wurtzite zinc oxide (space group P63mc, hexagonal), substitutional selenium on the oxygen site, net spin moment: 1 μB for charge +1, 0 μB for charge 0; HSE06; mass-weighted atomic displacement between the relaxed +1 and 0 charge states 2.24 amu^½ Å; ΔR_max between charge states +1 and 0 0.17 Å
interstitial oxygen near the HfSiO4/Si(001) heterointerface, 0.8 Å into the amorphous HfSiO4 from interface 2, the lower (001) face of Si against HfSiO4, bonded to 2 Hf at charge 0, bonded to 1 Hf + 1 Si at charge -2; HSE06 (remark: one site in one model; includes a wider rearrangement of the stack; the defect moves or rebonds away from this site; its depth differs with its charge; this method missed its lab check; includes rebonding); ΔQ between the relaxed geometries of charge states 0 and -2 33.9 amu^½ Å
beta-silicon nitride, substitutional boron on the silicon site paired with a nitrogen vacancy, nitrogen site having 3 silicon neighbours, mean distance 1.73 Å, excess of spin-up over spin-down worth 0 μB at charge 0 and 1 μB at charge -1; HISS (remark: one charge is never the lowest (negative U)); mass-weighted atomic displacement between the relaxed 0 and -1 charge states 1.77 amu^½ Å; ΔR_max between charge states 0 and -1 0.23 Å
interstitial H near the polar-face SiO2/4H-SiC interfaces, model 3, 2.4 Å from interface 2 on the amorphous SiO2 side, C face (000-1) of 4H-SiC, q = +1: 1 O bonds, q = -1: 1 O bonds; HSE06 (remark: one site in one model; includes a wider rearrangement of the stack; its rebonding leaves an atom further out short of a bond; involves a charge that breaks a bond of the interface's own; the H stays a proton, with its electrons on the stack's own atoms; its depth differs with its charge; this method missed its lab check; includes rebonding); ΔQ between the relaxed geometries of charge states +1 and 0 12.4 amu^½ Å
m-zirconia, substitutional barium on the zirconium site, net spin moment: 0 μB for charge 0, 1 μB for charge -1; HISS (remark: one charge is never the lowest (negative U)); mass-weighted atomic displacement between the relaxed 0 and -1 charge states 3.89 amu^½ Å; ΔR_max between charge states 0 and -1 0.44 Å
sapphire (alumina), substitutional carbon on the oxygen site paired with an oxygen vacancy, net spin moment: 0 μB for charge +2, 1 μB for charge +1, metastable defect configuration for charge +1; r2SCAN (remark: it has rearranged away from the named sites); mass-weighted atomic displacement between the relaxed +2 and +1 charge states 3.03 amu^½ Å; ΔR_max between charge states +2 and +1 0.58 Å
diamond-cubic Ge (space group Fd-3m), W on Ge's site, net spin 2 μB at charge 0 and 1 μB at charge -1; HISS (remark: the spin is unsure); mass-weighted atomic displacement between the relaxed 0 and -1 charge states 1.05 amu^½ Å; ΔR_max between charge states 0 and -1 0.04 Å
tetragonal strontium titanate (space group I4/mcm, tetragonal), substitutional cadmium on the titanium site, net spin moment: 1 μB for charge +1, 0 μB for charge 0, metastable defect configuration for charge 0; HSE06 (remark: depends on the cell's size; may include a distortion of the host itself); mass-weighted atomic displacement between the relaxed +1 and 0 charge states 3.33 amu^½ Å; ΔR_max between charge states +1 and 0 0.41 Å
MgO (space group Fm-3m), Tc on Mg's site, net spin 3 μB at charge +2 and 2 μB at charge +1; HSE06; mass-weighted atomic displacement between the relaxed +2 and +1 charge states 1.05 amu^½ Å; ΔR_max between charge states +2 and +1 0.10 Å
interstitial H near the interface of ZrO2/SiO2 on Si(001), 1.0 Å into the amorphous ZrO2 from interface 3, the second interface of SiO2 with ZrO2, bonded to 1 O at charge +1, bonded to 2 Zr at charge -1; HSE06 (remark: one site in one model; one charge is only metastable; the H stays a proton, with its electrons on the stack's own atoms; not converged with the cell's size; its depth differs with its charge; this method missed its lab check; includes rebonding); ΔQ between the relaxed geometries of charge states 0 and -1 8.7 amu^½ Å
rutile GeO2 (space group P42/mnm), vanadium (V, which isn't a vacancy) on Ge's site, net spin 1 μB at charge 0 and 2 μB at charge -1; HISS; mass-weighted atomic displacement between the relaxed 0 and -1 charge states 0.92 amu^½ Å; ΔR_max between charge states 0 and -1 0.07 Å
monoclinic InGaZnO4 (IGZO) (space group P2/m, monoclinic), fluorine interstitial defect paired with a fluorine interstitial defect, cation-ordered structure, total magnetic moment 1 μB for q = -1 and 0 μB for q = -2, metastable configuration at q = -2; HISS (remark: one charge is never the lowest (negative U)); mass-weighted atomic displacement between the relaxed -1 and -2 charge states 3.13 amu^½ Å; ΔR_max between charge states -1 and -2 0.24 Å